Simulation summary

| Compound | Functional | Remark | Result |
|---|---|---|---|
| the gas-phase dissociative electron attachment e⁻ + GeH2(iPr) → GeH(iPr) + H⁻ | ωB97M-V//ωB97X-D3(BJ) | not checked against measurements | thermochemical threshold E$_{th}$(0 K) 1.58 eV |
| CH$_3$NH$_2$* on Al-terminated Al$_3$Ta(110) | rev-vdW-DF2 | - | ΔZPE_ads 0.08 eV; net QTAIM charge on the adsorbate -0.08 e; adsorbate-induced work function change, one adsorbate per 1.4 nm² -0.71 eV; harmonic ν$_{max}$ of the adsorbate 3375 1/cm |